DFT results

Crystal; System; Functional; Remark; Result
O vacancy in the vicinity of the a-InGaZnO4/a-SiO2 interface; 0.7 Å into the amorphous InGaZnO4 from interface 2; TASK; "one site in one model; a metastable level in HSE06; the glass itself may hold the carrier; the same calculation in HSE06 missed its lab check"; E(+1/0) − E_V, with E_V of amorphous InGaZnO4 2.17 eV
defect complex of an oxygen vacancy and an added nitrogen atom near the a-Al2O3/a-InGaZnO4 heterointerface; 1.5 Å into the amorphous InGaZnO4 from interface 1; DFT (r2SCAN); "one site in one model; the glass itself may hold the carrier; the passivant doesn't stay bonded at the defect; the defect moves or rebonds away from this site; a nearby site is lower; a lower state of another sort isn't counted; its depth differs with its charge; the same calculation in HSE06 missed its lab check"; E(+4/+3) − E_V, with E_V of amorphous InGaZnO4 0.92 eV